Computed values

G0W0@ωB97X-D3(BJ)//ωB97X-D3(BJ) predicts that gaseous WCpH (name: (cyclopentadienyl)hydridotungsten) (remark: not checked against measurements) has a binding energy of occupied level 13 counted down from the HOMO, degenerate levels counted once of 18.0 eV, a binding energy of occupied level 14 counted down from the HOMO, degenerate levels counted once of 18.4 eV, a binding energy of occupied level 15 counted down from the HOMO, degenerate levels counted once of 22.9 eV and a binding energy of occupied level 16 counted down from the HOMO, degenerate levels counted once of 27.3 eV.